According to revTPSS, SiSn (space group Cm, monoclinic) (+3% biaxial strain in the (001) plane, other dimensions held) (remark: doubtful) has a density of states within about 0.4 eV of the Fermi level of 0.443 states/eV per atom and an energy relative to the unstrained cell of 15.89 meV/atom. According to PBEsol, Li2Cd5 intermetallic (space group P4/mbm, tetragonal) (remark: doubtful) has a density of states within about 0.4 eV of the Fermi level of 0.305 states/eV per atom. According to r2SCAN, Mn5Se8 (manganese selenide) (space group C2/m, monoclinic) has a density of states within about 0.4 eV of the Fermi level of 0.512 states/eV per atom, a spin polarisation near the Fermi level of 10.84 % and a largest spin moment on one atom of 3.467 μB. At the PBE level, tantalum carbide (space group P63mc, hexagonal) shows a density of states within about 0.4 eV of the Fermi level of 0.425 states/eV per atom. According to PBE+D3(BJ), Hf3NbS8 (hafnium niobium sulfide) (space group P2/m, monoclinic) (+1.5% uniaxial strain along [010]) (remark: doubtful) has a density of states within about 0.4 eV of the Fermi level of 0.250 states/eV per atom. At the PBE level, Ta3NbS10 (tantalum niobium sulfide) (space group Pm, monoclinic) shows a density of states within about 0.4 eV of the Fermi level of 0.452 states/eV per atom. According to r2SCAN, RuCu9Al2 intermetallic (space group P-3m1, trigonal) (at 2.5 GPa) has a density of states within about 0.4 eV of the Fermi level of 0.449 states/eV per atom. At the PBEsol level, Ru2Ir5Co5 (space group P3m1) (remark: doubtful) shows a density of states within about 0.4 eV of the Fermi level of 1.179 states/eV per atom.